DFT results

ScZrTa$_{3}$C$_{5}$ in I4mm by r²SCAN => E$_{f}$ -0.78 eV atom⁻¹
YNi3Al4O12 in Im-3 by r²SCAN => cell volume per atom 8.9 Å^3/atom
BaMn$_{2}$P$_{2}$(0 0 1) in I4/mmm by r²SCAN => ionization energy 1.17 eV
MnMoBO$_{4}$ in P2$_{1}$ by HSE => E$_{f}$ -2.07 eV atom⁻¹
Pd$_{3}$Te$_{2}$ in P2$_{1}$/m by r²SCAN => theoretical density 8.88 g/cm^3, energy above the lowest-energy combination of other phases 85 meV per atom, cohesive energy per atom 3.68 eV atom⁻¹, total density of states (TDOS) at E$_{F}$ 0.51 per eV per atom; vs experiment: Pd3Te2 (Rh3Te2 type, Cmcm): density = 9.87 g/cm³ (X-ray density, X-ray diffraction)
Fe$_{4}$SnSe$_{3}$S$_{2}$ in P1 by r²SCAN+rVV10 => cell volume per atom 22.2 Å^3/atom
MgTaSbO6 in P321 by r²SCAN+rVV10 => cell volume per atom 10.8 Å^3/atom
BiMnO3 in R3 by r²SCAN+U => E$_{f}$ -1.68 eV atom⁻¹